compound; case; functional; remark; result
amorphous In-Ga-Zn oxide (In:Ga:Zn = 5:1:3); "In atom (bonded to 6 O; 2.52 Å from the defect) at interstitial H (charge -1; as a hydroxyl; nearest metals In at 2.3 Å, Zn at 2.5 Å, In at 2.5 Å, In at 2.7 Å and Zn at 3.0 Å)"; r2SCAN meta-GGA; "such values missed their lab check, which had only other elements; a learned potential made the glass; metals trap two of the electrons, and in HSE06 such forms are almost never as stable as charge +1; includes a lasting rearrangement of the glass"; "C_Q (e²qQ/h) of ¹¹⁵In 194 MHz; electric-field-gradient (EFG) asymmetry η 0.86"
a-In–Ga–Zn–O with cation ratio In:Ga:Zn = 3:1:1; "In atom (bonded to 5 O; 3.59 Å from the defect) at an O vacancy holding one H (charge -1; as H on metal; the missing O was bonded to 2 In and 2 Zn; nearest metals Zn at 1.7 Å, In at 1.9 Å, Zn at 2.2 Å, In at 2.4 Å and Zn at 3.3 Å)"; HSE06 on r2SCAN geometries; "such values missed their lab check, which had only other elements; a learned potential made the glass; it may ionize in a larger cell; metals trap two of the electrons, and in HSE06 such forms are almost never as stable as charge +1"; C_Q (e²qQ/h) of ¹¹⁵In 143 MHz
a-In–Ga–Zn–O with cation ratio In:Ga:Zn = 1:1:2; "In atom (bonded to 6 O; 3.91 Å from the defect) at interstitial H (charge -1; as H on metal; nearest metals Zn at 1.6 Å, In at 1.9 Å, Ga at 2.5 Å, Ga at 3.0 Å and Ga at 3.4 Å)"; r2SCAN meta-GGA; "such values missed their lab check, which had only other elements; a learned potential made the glass; usually not the lowest form at this charge; includes a lasting rearrangement of the glass"; "C_Q (e²qQ/h) of ¹¹⁵In 130 MHz; electric-field-gradient (EFG) asymmetry η 0.50"
amorphous In-Ga oxide (In:Ga = 2:1); "In atom (bonded to 5 O; 2.99 Å from the defect) at interstitial H (charge +1; as a hydroxyl; nearest metals Ga at 2.4 Å, Ga at 2.4 Å, Ga at 2.4 Å, In at 2.8 Å and In at 2.9 Å)"; r2SCAN meta-GGA; "such values missed their lab check, which had only other elements; a learned potential made the glass"; "C_Q (e²qQ/h) of ¹¹⁵In 330 MHz; electric-field-gradient (EFG) asymmetry η 0.71"
a-In–Ga–Zn–O with cation ratio In:Ga:Zn = 1:2:1; "In atom (bonded to 5 O; to 6 O without the defect; 2.41 Å from the defect) at an O vacancy (charge 0; the missing O was bonded to 2 In and 1 Ga; nearest metals Zn at 1.5 Å, Ga at 1.8 Å, In at 2.2 Å, In at 2.4 Å and In at 3.7 Å)"; HSE06 on r2SCAN geometries; "such values missed their lab check, which had only other elements; a learned potential made the glass"; C_Q (e²qQ/h) of ¹¹⁵In -59 MHz
a-In–Ga–Zn–O with cation ratio In:Ga:Zn = 2:3:1; In atom (bonded to 6 O at 2.05 to 2.38 Å), sample 5, generated by quenching, no defect introduced; r2SCAN meta-GGA; "such values missed their lab check, which had only other elements; a learned potential made the glass"; "C_Q (e²qQ/h) of ¹¹⁵In 162 MHz; electric-field-gradient (EFG) asymmetry η 0.69"
amorphous InGaO_x (In/Ga = 1/2); In atom (bonded to 6 O at 2.05 to 2.36 Å), sample 8, generated by quenching, no defect introduced; r2SCAN meta-GGA; "such values missed their lab check, which had only other elements; a learned potential made the glass"; "C_Q (e²qQ/h) of ¹¹⁵In -348 MHz; electric-field-gradient (EFG) asymmetry η 0.14"
a-In–Ga–Zn–O with cation ratio In:Ga:Zn = 10:1:1; "In atom (bonded to 5 O; 2.58 Å from the defect) at an O vacancy (charge +2; the missing O was bonded to 2 In and 1 Zn; nearest metals In at 2.4 Å, Zn at 2.5 Å, In at 2.6 Å, In at 3.3 Å and In at 3.6 Å)"; LAK on r2SCAN geometries; "such values missed their lab check, which had only other elements; a learned potential made the glass; the structure isn't a minimum in HSE06; includes a lasting rearrangement of the glass"; C_Q (e²qQ/h) of ¹¹⁵In 224 MHz
amorphous InZnO_x (In/Zn = 1/3); "In atom (bonded to 6 O; 3.34 Å from the defect) at an O vacancy with one H 3.4 Å away (charge -1; as H on metal; the missing O was bonded to 3 In and 1 Zn; the metals nearest to the vacant site are In at 1.7 Å, Zn at 2.0 Å, Zn at 2.2 Å, Zn at 2.7 Å and Zn at 3.0 Å)"; LAK on r2SCAN geometries; "such values missed their lab check, which had only other elements; a learned potential made the glass; it may ionize in a larger cell; metals trap two of the electrons, and in HSE06 such forms are almost never as stable as charge +1"; C_Q (e²qQ/h) of ¹¹⁵In 142 MHz
a-In–Ga–Zn–O with cation ratio In:Ga:Zn = 4:1:1; "In atom (with a share of the trapped electrons; neighbours O at 2.20, 2.21, 2.23 and 2.34 Å; nearest metal Ga at 2.82 Å; 4.95 Å from the defect) at an O vacancy holding one H (charge -1; as H on metal; the missing O was bonded to 2 In, 1 Ga and 1 Zn; nearest metals Zn at 2.0 Å, In at 2.2 Å, In at 2.3 Å, Ga at 2.5 Å and Ga at 3.3 Å)"; LAK on r2SCAN geometries; "such values missed their lab check, which had only other elements; a learned potential made the glass; it may ionize in a larger cell; metals trap two of the electrons, and in HSE06 such forms are almost never as stable as charge +1"; "C_Q (e²qQ/h) of ¹¹⁵In 181 MHz; electric-field-gradient (EFG) asymmetry η 0.72"
amorphous InGaZnO₄ cooled from the melt at 3 K/ps; "In atom (bonded to 6 O; 3.49 Å from the defect) at interstitial H (charge -1; as H on metal; nearest metals Ga at 1.8 Å, In at 1.9 Å, Ga at 2.6 Å, In at 2.8 Å and Zn at 3.5 Å)"; HSE06 on r2SCAN geometries; "such values missed their lab check, which had only other elements; a learned potential made the glass; usually not the lowest form at this charge; includes a lasting rearrangement of the glass; the sign means little, as η is near 1"; C_Q (e²qQ/h) of ¹¹⁵In 101 MHz
amorphous In-Zn oxide (In:Zn = 1:5); In atom (bonded to 5 O at 2.09 to 2.22 Å), defect-free, quenched sample 3; HSE06 on r2SCAN geometries; "such values missed their lab check, which had only other elements; a learned potential made the glass"; C_Q (e²qQ/h) of ¹¹⁵In 157 MHz
amorphous InZnO_x (In/Zn = 1/2); "In atom (bonded to 5 O; 3.65 Å from the defect) at an O vacancy holding one H (charge -1; as H on metal; the missing O was bonded to 3 Zn; nearest metals Zn at 1.7 Å, Zn at 1.7 Å, Zn at 2.8 Å, Zn at 3.1 Å and In at 3.1 Å)"; LAK on r2SCAN geometries; "such values missed their lab check, which had only other elements; a learned potential made the glass; it may ionize in a larger cell; metals trap two of the electrons, and in HSE06 such forms are almost never as stable as charge +1; includes a lasting rearrangement of the glass; the sign means little, as η is near 1"; C_Q (e²qQ/h) of ¹¹⁵In -274 MHz
a-In–Ga–Zn–O with cation ratio In:Ga:Zn = 5:1:6; "In atom (bonded to 6 O; 3.46 Å from the defect) at interstitial H (charge -1; as H on metal; nearest metals Zn at 1.6 Å, In at 2.6 Å, Zn at 2.7 Å, Ga at 3.1 Å and Zn at 3.1 Å)"; r2SCAN meta-GGA; "such values missed their lab check, which had only other elements; a learned potential made the glass; usually not the lowest form at this charge; includes a lasting rearrangement of the glass"; "C_Q (e²qQ/h) of ¹¹⁵In -314 MHz; electric-field-gradient (EFG) asymmetry η 0.41"
amorphous In-Ga-Zn oxide (In:Ga:Zn = 3:2:1); "In atom (bonded to 6 O; 2.61 Å from the defect) at interstitial H (charge -1; as a hydroxyl; nearest metals In at 2.5 Å, In at 2.6 Å, Ga at 2.6 Å, In at 2.6 Å and In at 2.8 Å)"; HSE06 on r2SCAN geometries; "such values missed their lab check, which had only other elements; a learned potential made the glass; it may ionize in a larger cell; metals trap two of the electrons, and in HSE06 such forms are almost never as stable as charge +1"; C_Q (e²qQ/h) of ¹¹⁵In 303 MHz
amorphous InZnO_x (In/Zn = 2/1); In atom (bonded to 5 O at 2.07 to 2.18 Å), sample 3, generated by quenching, no defect introduced; HSE06 on r2SCAN geometries; "such values missed their lab check, which had only other elements; a learned potential made the glass; the sign means little, as η is near 1"; C_Q (e²qQ/h) of ¹¹⁵In 250 MHz